Calculated properties

| Crystal | Symmetry | System | Theory | Remark | Result |
|---|---|---|---|---|---|
| H-terminated Si(001)-(2×1) under −3.0% biaxial strain | - | neutral N atom on Si's site, cell area 2.22 nm² | r2SCAN+rVV10 | includes a rearrangement of the surface; its k-points omit Γ, so the gap may be too wide; the dopant has lost some of that site's bonds | theoretical E_g of the slab (surface states included) with N in layer 2 0.74 eV |
| amorphous indium gallium zinc oxide with an atomic ratio of In:Ga:Zn = 2:1:2 | - | O atom (bonded to 3 In; 2.54 Å from the defect) at an O vacancy (charge 0; the missing O was bonded to 3 In and 1 Zn; nearest metals In at 1.7 Å, Zn at 1.8 Å, In at 2.1 Å, In at 2.6 Å and Zn at 3.5 Å) | r2SCAN | not checked against measurements; a learned potential made the glass; with the core hole its sign may differ | initial-state ΔBE(O 1s) vs. the O mean in the defect-free film -0.34 eV; O 1s BE shift (initial state only, same atom, defective minus pristine) 0.25 eV |
| thermal ALD of CoAl on Al/Co-terminated CoAl(110) using sequential pulses of Co(iPr-dad)2, Al(CH3)2Cl and H2 | - | doses: 10 Pa for 2 s then 100 Pa for 10 s then 100 Pa for 10 s, with 5 s purges, iPr-dad: 1,4-diisopropyl-1,4-diazabutadiene | a mean-field microkinetic model on RPBE//rev-vdW-DF2 (worse than guessing on published processes) | this model missed its lab check; the model has no sink for the precursor's carbon, so any that stays limits growth; no growth of CoAl; that may be false, as this functional puts deposition too far uphill | net Al deposition per ALD cycle at 300 °C 0.0063 atoms/nm² |
| AlN(0001) with 3/4 ML of F (1 ML = one per top-layer Al atom) | - | surface F atom (bonded to Al; level with the adsorbate-free surface's top heavy atom; F-Al 1.66 Å; one of 2 alike) beside reacted SiMe3Cl (split into C3H9Si (on F) and Cl (on Al)), coverage = 1.00/nm2 | HSE06 ΔSCF on r2SCAN+rVV10 geometries | its lab check passed, but had no case like this; the slab has an unscreened polarization field; the slab's own field lowers the top's lines by roughly 0.55 eV against the substrate's; other products may be lower | F 1s binding energy (referenced to the vacuum level of the adsorbate-free surface, calibrated to one measured line) 690.25 eV |
| Hf(NMe2)4 adsorbed on bare Nb(110) | - | coverage 0.81 per nm², intact | r2SCAN+rVV10 | - | total Bader charge summed over the adsorbate atoms, net of nuclear charge -0.64 e; adsorbate-induced work-function shift, Δφ -1.58 eV |
| hydroxylated hexagonal La2O3(0001) (10.0 OH nm⁻²) | - | reaction OH* + aniline → NHPh* + H2O (surface group's replacement), 1.20 nm² supercell | rev-vdW-DF2//r2SCAN+rVV10 | not checked against measurements | reaction energy ΔE, separated reactants → separated products, at the most favorable site found 0.39 eV |
| wurtzite BeO | P63mc | Li on Be's site, net spin 2 μB at charge +1 and 1 μB at charge 0 | r2SCAN | one charge would lose its carrier to a band; depends on the cell's size; this method missed its lab check | (+1/0) defect level above the top of the valence band -0.17 eV; (+1/0) defect level below the bottom of the conduction band 8.73 eV |
| cubic NiSi2 | Fm-3m, No. 225 | chromium diffusion via vacancies, replacing nickel, with a nickel-site vacancy as its partner | RPBE on r2SCAN geometries | not checked against measurements | impurity–vacancy binding energy (positive if attractive) 0.07 eV |
| ZrB2 | P6/mmm | Li migration by the vacancy mechanism, on Zr's site, paired with a vacancy of Zr | optB86b-vdW on r2SCAN geometries | not checked against measurements; a lower, disordered structure isn't counted; activation energies built on it missed their lab check | in-plane migration barrier, (001) plane 4.43 eV; upper-bound activation energy for migration in three dimensions 8.05 eV; E_saddle,max (solute hops) − E_min (solute–vacancy pair) 1.28 eV |
| monolayer of NbOI2-type NbOClBr (Cl and Br on alternate bridges, with the metals paired across Cl) | - | in a form with the metals paired across the other halogen, from a polar start, on its own relaxed lattice | r2SCAN | not checked against measurements | energy relative to the polar phase 15.62 meV per 8-atom cell |
| monoclinic WO3 | P21/c, No. 14 | substitutional palladium on the tungsten site (Pd(W)) | r2SCAN | - | closest palladium–oxygen distance, charge state -3 1.95 Å; Pd off-site displacement, q = -3 0.21 Å |
| rock-salt AlN co-doped with 16.7 at.% Mg and 16.7 at.% Ge (cation basis) | - | σ = 0, single SQS configuration, Al32Mg8Ge8N48 | r2SCAN | not checked against measurements | a lattice parameter 4.102 Å |
| tetragonal P42/nmc HfO2 with Ti substituting 12.5% of the cations | - | ε_xx = ε_yy = -2% referred to the polar phase's (111) plane, this phase's own lowest-energy orientation, one SQS realization, Hf28Ti4O64 | r2SCAN | not checked against measurements; the tetragonal cell is distorted, and is tetragonal only on average | shortest lattice parameter of the pseudocubic cell 5.035 Å; pseudocubic lattice parameter b_pc, with a_pc ≤ b_pc ≤ c_pc 5.042 Å; longest pseudocubic axis 5.231 Å |
| shorted capacitor of polar (Pca21) Hf0.5Zr0.5O2 (001) on Ti-ended TiN(111) and under RuAl(110) | - | 8 cation planes thick, ordered alloy, rock-salt TiN and CsCl-type RuAl strained to fit the film, abrupt single-domain model, polarization counted from cubic fluorite, at the bottom electrode | TASK on r2SCAN+rVV10 geometries | the same calculation in r2SCAN+rVV10 missed its lab check; includes any change in the interface's bonding | electron barrier change ΔΦ_n upon polarization switching (away from the electrode minus toward it) 0.77 eV |
| gaseous YH(NEtMe)2⁺ | - | doublet, rearranged, cation of: bis(ethylmethylamido)hydridoyttrium | ωB97X-D3(BJ) | - | zero-point energy 6.090 eV |
| HfZrO4 | Pc | Al on Zr's site next to C on O's site, polar orthorhombic phase, Hf and Zr in alternate (001) planes, charge 0, spin 1/2, on the O site with 1 Hf and 2 Zr at a mean 2.11 Å, about C1 symmetry, nucleus: O with 1 C at 1.48 Å, 1 Zr at 2.11 Å and 2 Hf at 2.21 to 2.84 Å, 1.48 Å from the atom with the most spin | DD-PBE0 on HSE06 geometries | - | ¹⁷O isotropic hyperfine coupling constant -4.58 MHz; anisotropic part b of the ¹⁷O hyperfine interaction (A∥ = a_iso + 2b) -10.6 MHz; C_Q(¹⁷O) -7.27 MHz; net spin within the atom's Voronoi cell 0.063 electrons |
| hexagonal Ru | P63/mmc, No. 194 | isolated 0.68 nm thick (11-20) slab, slab of 5 atomic layers, ordered F adlayer (5 atoms/nm²) on the top surface, 300 K, transport along [0001] | RPBE on rescaled r2SCAN geometries | not checked against measurements; functionals differ widely on its moments | ballistic electrical conductance per unit width with a rigid -0.2 eV shift of the Fermi level 8.66 G₀/nm; ballistic electrical conductance per unit width with a rigid -0.1 eV shift of the Fermi level 8.23 G₀/nm; ballistic electrical conductance per unit width with a rigid +0.1 eV shift of the Fermi level 7.92 G₀/nm; ballistic electrical conductance per unit width with a rigid +0.2 eV shift of the Fermi level 8.35 G₀/nm |
| the reaction (Cp)* → cyclo[CCHCHCHCH]* + H* on Si/Ti-terminated C54-TiSi2(131) (axes a < b < c) | - | - | RPBE//rev-vdW-DF2 | not checked against measurements | Δ_rE for separately adsorbed species 0.32 eV |
| bilayer of PtSSe (S-Pt-Se from the bottom) in AbC BcA stacking | - | registry given bottom first, anions in caps | rev-vdW-DF2 | not checked against measurements | theoretical band gap E_g 0.81 eV |
| cubic MgZn7Se8 | F-43m, No. 216 | nitrogen interstitial (N(i)), atomically ordered alloy | HSE06 | a lower state may be missing; this method missed its lab check | most positive stable charge 1 e; lowest stable defect charge state -1 e |
| H/Si(100)-(2×1) with H-Si-Si-H dimers | - | etch step H(g) → H (on the site's neighbour Si), with the surface's Si-Si parted (the first reaction of H• near the Sn-Si back bond of (*Si)2(*SiH)SnH; Sn in place of the reacting Si atom), cell area 1.18 nm² | r2SCAN+rVV10 | - | length of the newly formed Si–H bond in the product 1.51 Å |
| low-density a-InGaZnO4 (ρ = 4.75 g/cm³) | - | O atom (neighbours Ga at 1.88 Å (which has 4 O), Ga at 1.91 Å (4 O), In at 2.29 Å (5 O); 2.28 Å from the defect) at an O vacancy (charge +2; the missing O was bonded to 2 In and 1 Ga; nearest metals In at 1.9 Å, In at 2.5 Å, Ga at 2.7 Å, Ga at 3.4 Å and In at 3.8 Å), broadening width 1 eV, energies corrected to reproduce the experimental peak in ZnO | r2SCAN with a full core hole | such values missed their lab check; a learned potential made the glass | photon energy at which the O K-edge absorption cross section first reaches 0.25 Mb 531.63 eV; O K-edge absorption centroid position in the 528–548 eV window 538.10 eV; X-ray absorption peak energy E_p (O K edge, 1st of 3 peaks) 532.7 eV; O K-edge XAS peak position (peak 2 of 3) 534.4 eV; O K-edge XAS peak energy E_peak (3rd of 3) 537.9 eV |
| alpha-Al2O3 | R-3c | Co on Al's site, charge -2, spin 1, about C3 symmetry, nucleus: O with 3 Al at 1.77 to 1.87 Å and 1 Co at 2.04 Å, 2.04 Å from the atom with the most spin, mean of 3 alike | r2SCAN on HSE06 geometries | in a test radical the isotropic part was over 25% off the all-electron value | ¹⁷O isotropic hyperfine coupling constant -13.9 MHz; anisotropic part b of the ¹⁷O hyperfine interaction (A∥ = a_iso + 2b) -2.66 MHz |
| the gas-phase oxidative addition Mo(EtCp)2 + HCl → MoH(EtCp)2Cl | - | - | PBE0-D3(BJ)//ωB97X-D3(BJ) | the same calculation in ωB97M-V missed its lab check on activation energies | ΔH‡(298 K) relative to separated reactants on the triplet surface -9.5 kJ mol⁻¹ |